Si(110)–SiO2 interface, Si atom (bonded to 1 O at 1.64 Å and 3 Si at 2.34 to 2.38 Å; 3.2 Å from the defect's centre; 1.0 Å into the Si from the interface) at interstitial H (charge +1; 1.7 Å into the Si from the interface) in a stack / PBEsol ΔSCF on HSE06 geometries (remark: atoms' shifts narrowly missed their lab check; one small model of the interface; the frozen core made Si's shifts 12% too large in test molecules) / defect-induced shift in the Si 2p binding energy of the same atom: 0.54 eV / initial-state contribution to the Si 2p core-level shift relative to the same atom without the defect: 0.56 eV / final-state (screening) contribution to the Si 2p binding energy shift relative to the same atom in the defect-free structure: -0.02 eV